{"formula": "SrRhPdSn₂", "sg": "P4/nmm", "xc": "r2SCAN meta-GGA", "plasma frequency [eV]": 4.30, "rms Fermi velocity [×10⁵ m/s]": 6.70, "resistivity times mean free path [×10⁻¹⁶ Ω m²]": 18.7, "lowest plasma frequency [eV]": 3.39, "highest plasma frequency [eV]": 4.68, "resistivity times mean free path along best axis [×10⁻¹⁶ Ω m²]": 15.3}
{"formula": "Sc₃NiPd₂Ga₃", "sg": "P6̄2m", "xc": "r2SCAN meta-GGA", "plasma frequency [eV]": 3.76, "rms Fermi velocity [×10⁵ m/s]": 3.11, "resistivity times mean free path [×10⁻¹⁶ Ω m²]": 13.0, "lowest plasma frequency [eV]": 3.12, "highest plasma frequency [eV]": 4.79, "resistivity times mean free path along best axis [×10⁻¹⁶ Ω m²]": 8.37}
{"formula": "Rh₂CuB", "sg": "Cmcm", "xc": "r2SCAN meta-GGA", "plasma frequency [eV]": 4.62, "rms Fermi velocity [×10⁵ m/s]": 3.74, "resistivity times mean free path [×10⁻¹⁶ Ω m²]": 9.70, "lowest plasma frequency [eV]": 3.43, "highest plasma frequency [eV]": 5.53, "resistivity times mean free path along best axis [×10⁻¹⁶ Ω m²]": 7.02}
{"formula": "ScTiAu₄Al₂", "sg": "P4/mmm", "xc": "r2SCAN meta-GGA", "plasma frequency [eV]": 4.79, "rms Fermi velocity [×10⁵ m/s]": 7.05, "resistivity times mean free path [×10⁻¹⁶ Ω m²]": 15.6, "lowest plasma frequency [eV]": 4.44, "highest plasma frequency [eV]": 4.96, "resistivity times mean free path along best axis [×10⁻¹⁶ Ω m²]": 14.9}
{"formula": "Sc₆Ga₂C", "sg": "Fm3̄m", "xc": "r2SCAN meta-GGA", "plasma frequency [eV]": 2.22, "rms Fermi velocity [×10⁵ m/s]": 2.40, "resistivity times mean free path [×10⁻¹⁶ Ω m²]": 25.3, "spin polarisation of current [%]": 25}
{"formula": "Pd6AuZn3", "sg": "P21/m", "xc": "r2SCAN meta-GGA", "plasma frequency [eV]": 4.86, "rms Fermi velocity [×10⁵ m/s]": 6.89, "resistivity times mean free path [×10⁻¹⁶ Ω m²]": 15.2, "lowest plasma frequency [eV]": 4.38, "highest plasma frequency [eV]": 5.36, "resistivity times mean free path along best axis [×10⁻¹⁶ Ω m²]": 13.2}
{"formula": "HfMnGa₂", "sg": "P4/mmm", "xc": "r2SCAN meta-GGA", "plasma frequency [eV]": 3.68, "rms Fermi velocity [×10⁵ m/s]": 5.00, "resistivity times mean free path [×10⁻¹⁶ Ω m²]": 20.2, "lowest plasma frequency [eV]": 3.55, "highest plasma frequency [eV]": 3.74, "resistivity times mean free path along best axis [×10⁻¹⁶ Ω m²]": 19.4}
{"formula": "La₂Ir₄AuSb₃", "sg": "P4̄m2", "xc": "r2SCAN meta-GGA", "plasma frequency [eV]": 2.98, "rms Fermi velocity [×10⁵ m/s]": 4.86, "resistivity times mean free path [×10⁻¹⁶ Ω m²]": 28.3, "lowest plasma frequency [eV]": 2.05, "highest plasma frequency [eV]": 3.35, "resistivity times mean free path along best axis [×10⁻¹⁶ Ω m²]": 22.0}
{"formula": "Cr3Mn3B4", "sg": "Amm2", "xc": "r2SCAN meta-GGA", "plasma frequency [eV]": 1.85, "rms Fermi velocity [×10⁵ m/s]": 1.89, "resistivity times mean free path [×10⁻¹⁶ Ω m²]": 30.2, "lowest plasma frequency [eV]": 1.83, "highest plasma frequency [eV]": 1.88, "resistivity times mean free path along best axis [×10⁻¹⁶ Ω m²]": 28.5}
{"formula": "Sr10Ge6F", "sg": "I-42m", "xc": "r2SCAN meta-GGA", "plasma frequency [eV]": 1.26, "rms Fermi velocity [×10⁵ m/s]": 1.94, "resistivity times mean free path [×10⁻¹⁶ Ω m²]": 68.6, "lowest plasma frequency [eV]": 0.54, "highest plasma frequency [eV]": 1.49, "resistivity times mean free path along best axis [×10⁻¹⁶ Ω m²]": 50.1}
{"formula": "ScAuAl₂", "sg": "Cmcm", "xc": "r2SCAN meta-GGA", "plasma frequency [eV]": 3.60, "rms Fermi velocity [×10⁵ m/s]": 5.34, "resistivity times mean free path [×10⁻¹⁶ Ω m²]": 21.8, "lowest plasma frequency [eV]": 3.35, "highest plasma frequency [eV]": 3.88, "resistivity times mean free path along best axis [×10⁻¹⁶ Ω m²]": 18.0}
{"formula": "Au14ZnSn", "sg": "P4/mmm", "xc": "r2SCAN meta-GGA", "plasma frequency [eV]": 6.72, "rms Fermi velocity [×10⁵ m/s]": 10.2, "resistivity times mean free path [×10⁻¹⁶ Ω m²]": 11.6, "lowest plasma frequency [eV]": 6.48, "highest plasma frequency [eV]": 6.85, "resistivity times mean free path along best axis [×10⁻¹⁶ Ω m²]": 11.2}
{"formula": "Ba₄PdP", "sg": "C2/m", "xc": "r2SCAN+rVV10", "plasma frequency [eV]": 1.66, "rms Fermi velocity [×10⁵ m/s]": 3.03, "resistivity times mean free path [×10⁻¹⁶ Ω m²]": 58.2, "lowest plasma frequency [eV]": 1.47, "highest plasma frequency [eV]": 1.78, "resistivity times mean free path along best axis [×10⁻¹⁶ Ω m²]": 48.4}
{"formula": "Ba2Pd3PtSn4", "sg": "P-4m2", "xc": "r2SCAN meta-GGA", "plasma frequency [eV]": 4.34, "rms Fermi velocity [×10⁵ m/s]": 5.92, "resistivity times mean free path [×10⁻¹⁶ Ω m²]": 15.8, "lowest plasma frequency [eV]": 2.71, "highest plasma frequency [eV]": 4.96, "resistivity times mean free path along best axis [×10⁻¹⁶ Ω m²]": 12.0}
{"formula": "Y₂ScSb₃", "sg": "C2/m", "xc": "r2SCAN+rVV10", "plasma frequency [eV]": 2.41, "rms Fermi velocity [×10⁵ m/s]": 7.16, "resistivity times mean free path [×10⁻¹⁶ Ω m²]": 61.8, "lowest plasma frequency [eV]": 2.37, "highest plasma frequency [eV]": 2.44, "resistivity times mean free path along best axis [×10⁻¹⁶ Ω m²]": 60.6}
{"formula": "BaSr₂MgO", "sg": "P4/mmm", "xc": "r2SCAN+rVV10", "plasma frequency [eV]": 2.75, "rms Fermi velocity [×10⁵ m/s]": 3.93, "resistivity times mean free path [×10⁻¹⁶ Ω m²]": 27.1, "lowest plasma frequency [eV]": 2.68, "highest plasma frequency [eV]": 2.79, "resistivity times mean free path along best axis [×10⁻¹⁶ Ω m²]": 26.0}
{"formula": "MgZrNi", "sg": "Cmcm", "xc": "r2SCAN meta-GGA", "plasma frequency [eV]": 3.75, "rms Fermi velocity [×10⁵ m/s]": 4.55, "resistivity times mean free path [×10⁻¹⁶ Ω m²]": 16.6, "lowest plasma frequency [eV]": 2.69, "highest plasma frequency [eV]": 4.36, "resistivity times mean free path along best axis [×10⁻¹⁶ Ω m²]": 12.8}
{"formula": "V₆Mo₅Pt", "sg": "Immm", "xc": "r2SCAN meta-GGA", "plasma frequency [eV]": 4.54, "rms Fermi velocity [×10⁵ m/s]": 4.84, "resistivity times mean free path [×10⁻¹⁶ Ω m²]": 12.4, "lowest plasma frequency [eV]": 4.37, "highest plasma frequency [eV]": 4.85, "resistivity times mean free path along best axis [×10⁻¹⁶ Ω m²]": 11.3}
{"formula": "MgRuZn₆", "sg": "C2/m", "xc": "r2SCAN meta-GGA", "plasma frequency [eV]": 3.95, "rms Fermi velocity [×10⁵ m/s]": 5.69, "resistivity times mean free path [×10⁻¹⁶ Ω m²]": 18.8, "lowest plasma frequency [eV]": 3.28, "highest plasma frequency [eV]": 4.70, "resistivity times mean free path along best axis [×10⁻¹⁶ Ω m²]": 13.5}
{"formula": "CoCuAs", "sg": "P4/nmm", "xc": "r2SCAN meta-GGA", "plasma frequency [eV]": 4.16, "rms Fermi velocity [×10⁵ m/s]": 3.74, "resistivity times mean free path [×10⁻¹⁶ Ω m²]": 11.6, "lowest plasma frequency [eV]": 3.42, "highest plasma frequency [eV]": 4.48, "resistivity times mean free path along best axis [×10⁻¹⁶ Ω m²]": 10.1}
{"formula": "Sr₃Rh₂Sb₃", "sg": "Cmcm", "xc": "r2SCAN+rVV10", "plasma frequency [eV]": 2.85, "rms Fermi velocity [×10⁵ m/s]": 3.74, "resistivity times mean free path [×10⁻¹⁶ Ω m²]": 25.2, "lowest plasma frequency [eV]": 2.02, "highest plasma frequency [eV]": 3.93, "resistivity times mean free path along best axis [×10⁻¹⁶ Ω m²]": 15.0}
{"formula": "Sc₄Ru₅Ga", "sg": "P4/mmm", "xc": "r2SCAN meta-GGA", "plasma frequency [eV]": 5.88, "rms Fermi velocity [×10⁵ m/s]": 4.85, "resistivity times mean free path [×10⁻¹⁶ Ω m²]": 8.48, "lowest plasma frequency [eV]": 4.41, "highest plasma frequency [eV]": 6.49, "resistivity times mean free path along best axis [×10⁻¹⁶ Ω m²]": 7.11}
{"formula": "ErBi", "sg": "Fm-3m", "xc": "r2SCAN+rVV10", "plasma frequency [eV]": 2.39, "rms Fermi velocity [×10⁵ m/s]": 7.57, "resistivity times mean free path [×10⁻¹⁶ Ω m²]": 66.8}
{"formula": "TmNiO3", "sg": "Pnma", "xc": "r2SCAN+U", "plasma frequency [eV]": 1.89, "rms Fermi velocity [×10⁵ m/s]": 3.36, "resistivity times mean free path [×10⁻¹⁶ Ω m²]": 49.1, "lowest plasma frequency [eV]": 1.77, "highest plasma frequency [eV]": 1.96, "resistivity times mean free path along best axis [×10⁻¹⁶ Ω m²]": 41.9}
{"formula": "NbCuGa", "sg": "Amm2", "xc": "r2SCAN meta-GGA", "plasma frequency [eV]": 2.73, "rms Fermi velocity [×10⁵ m/s]": 3.42, "resistivity times mean free path [×10⁻¹⁶ Ω m²]": 24.1, "lowest plasma frequency [eV]": 2.71, "highest plasma frequency [eV]": 2.74, "resistivity times mean free path along best axis [×10⁻¹⁶ Ω m²]": 23.4}
{"formula": "Nb₃Ir₅", "sg": "Cmmm", "xc": "r2SCAN meta-GGA", "plasma frequency [eV]": 4.06, "rms Fermi velocity [×10⁵ m/s]": 4.14, "resistivity times mean free path [×10⁻¹⁶ Ω m²]": 14.2, "lowest plasma frequency [eV]": 3.79, "highest plasma frequency [eV]": 4.20, "resistivity times mean free path along best axis [×10⁻¹⁶ Ω m²]": 13.6}
{"formula": "CuMn₄AlSe₈", "sg": "F4̄3m", "xc": "r2SCAN meta-GGA", "plasma frequency [eV]": 2.37, "rms Fermi velocity [×10⁵ m/s]": 3.40, "resistivity times mean free path [×10⁻¹⁶ Ω m²]": 32.8, "spin polarisation of current [%]": 100}
{"formula": "Sr₂Mg₃Ag", "sg": "R3̄m", "xc": "r2SCAN meta-GGA", "plasma frequency [eV]": 4.27, "rms Fermi velocity [×10⁵ m/s]": 5.58, "resistivity times mean free path [×10⁻¹⁶ Ω m²]": 16.8, "lowest plasma frequency [eV]": 4.16, "highest plasma frequency [eV]": 4.33, "resistivity times mean free path along best axis [×10⁻¹⁶ Ω m²]": 16.3}
{"formula": "Ba₂AlSi", "sg": "P2₁/m", "xc": "r2SCAN meta-GGA", "plasma frequency [eV]": 1.58, "rms Fermi velocity [×10⁵ m/s]": 2.90, "resistivity times mean free path [×10⁻¹⁶ Ω m²]": 65.3, "lowest plasma frequency [eV]": 0.75, "highest plasma frequency [eV]": 2.11, "resistivity times mean free path along best axis [×10⁻¹⁶ Ω m²]": 40.1}
{"formula": "Zn₆GaAl₁₂", "sg": "R3̄", "xc": "r2SCAN meta-GGA", "plasma frequency [eV]": 9.23, "rms Fermi velocity [×10⁵ m/s]": 12.4, "resistivity times mean free path [×10⁻¹⁶ Ω m²]": 7.62, "lowest plasma frequency [eV]": 9.19, "highest plasma frequency [eV]": 9.32, "resistivity times mean free path along best axis [×10⁻¹⁶ Ω m²]": 7.47}
{"formula": "SrSi₆", "sg": "Cmcm", "xc": "r2SCAN meta-GGA", "plasma frequency [eV]": 4.53, "rms Fermi velocity [×10⁵ m/s]": 7.76, "resistivity times mean free path [×10⁻¹⁶ Ω m²]": 20.6, "lowest plasma frequency [eV]": 2.16, "highest plasma frequency [eV]": 7.10, "resistivity times mean free path along best axis [×10⁻¹⁶ Ω m²]": 9.22}
{"formula": "Sc₄Ir₂Pt", "sg": "R3̄m", "xc": "r2SCAN meta-GGA", "plasma frequency [eV]": 4.11, "rms Fermi velocity [×10⁵ m/s]": 4.92, "resistivity times mean free path [×10⁻¹⁶ Ω m²]": 14.8, "lowest plasma frequency [eV]": 4.09, "highest plasma frequency [eV]": 4.15, "resistivity times mean free path along best axis [×10⁻¹⁶ Ω m²]": 14.3}